[DFT (r2SCAN)] Cu3BiS4 [P-43m]: a = 5.449 Å, ρ = 5.417 g/cc, average nearest-neighbor distance = 2.330 Å
[r²SCAN+D3(BJ)] Al6Te7Se [Pm], P = 0.5 GPa: distance from Al to its farthest first-shell neighbor = 3.308 Å, dilatation ΔV/V = -2.047 %
[Stillinger-Weber (force field)] Hg4CdSe4Te [Imm2]: Voigt–Reuss–Hill shear modulus = 18.92 GPa, Young's modulus (Voigt–Reuss–Hill average) = 50.30 GPa, ν (Hill average) = 0.329, polycrystalline longitudinal sound velocity = 3.102 km s⁻¹, polycrystalline shear wave velocity = 1.565 km s⁻¹, θ_D^el = 169.6 K
[DFT-PBEsol] rock-salt BaS, (111) in-plane biaxial strain of +1.6%: calculated bandgap energy = 2.00 eV; vs lab value: unstrained BaS (Fm-3m): band gap 3.78 eV
[r²SCAN+D4] C6H5FN2 [P-1], P = 4.5 GPa: calculated lowest direct bandgap = 3.537 eV
[DFT (r2SCAN)] MgZrRhIn [F-43m]: E_f = -0.55 eV atom⁻¹
[hybrid DFT (HSE06)] Hg3CdSe2Te2 [R3m], same cell size and shape as Hg3ZnSe2Te2: calculated bandgap energy = 0.00 eV
[DFT-PBEsol] Ba2HfNbO6 [Fm-3m], (111) in-plane biaxial strain of +3%: density of states within about 0.2 eV of the Fermi energy = 0.234 states/eV per atom, ΔE vs. the undeformed cell = 22.50 meV/atom, mean in-plane stress σ_∥ (positive = tensile) = 8.651 GPa